DFT results

When S on the O site (next to 4 Eu) in Eu₂Sn₂O₇ pyrochlore (1 in 28) is calculated with r²SCAN (remark: doubtful: it includes the strain energy of another functional's geometry), the substitutional energy is 5.2 eV.
We ran r²SCAN on Ag on the Cu site (next to 4 Al, 1 Cu and 3 Ni) in Ni₃Cu₃Al₂ in R3m (1 in 12) and found that its mean density of states in a window of roughly ±0.4 eV centred on EF is 0.523 states/eV per atom.
When the Ca₃MnGa₃Ge₂ (101̄0) surface in P6̄2m (12.0 Å film) is calculated with PBEsol, the net magnetic moment μ is 0.4 μ_B/atom.
When a sheet of Pt2S3Se is calculated with LDA, the E_vac − E_VBM is 6.3 eV.
We ran HSE06 on the (110) surface of V3Cr2Ru in P4/mmm (4.1 Å film) and found that its mean density of states in a window of roughly ±0.2 eV centred on EF is 0.939 states/eV per atom.
We ran r2SCAN+SOC on a neutral vacant Zn site (13-fold site) in Au₂CuZn₄ in R3̄m (28-atom cell) and found that its mean density of states in a window of roughly ±0.4 eV centred on EF is 0.261 states/eV per atom.
When TaMoN₂ in P3̄m1 is calculated with PBEsol, the B0 is 365 GPa.
We ran optB88-vdW on Hf substituting for Nb in Ti3NbAl2C2 in P3m1 (1 in 4) and found that its mean density of states in a window of roughly ±0.4 eV centred on EF is 0.412 states/eV per atom.
We ran r2SCAN+SOC on the Sc₅PtIn₄ (101) surface in P4/mmm (9.6 Å film) and found that its surface energy σ is 1.3 J/m².
We ran PET-OMat-S (machine-learned potential) on the alpha-TiPd (100) surface (13.6 Å film) and found that its surface energy σ is 1.6 J/m².
We ran GW (G0W0@r2SCAN) on the (101) surface of HfO2 in P42/nmc (5.8 Å film) and found that its calculated smallest direct gap is 7.063 eV. When bulk HfO2 (phase not stated) is measured, the smallest direct gap is 5.9 eV.
When a neutral vacant Sc site in InScO₃ in R3m (35-atom cell, from the pure elements) is calculated with PBEsol, the ΔEf is 13.3 eV.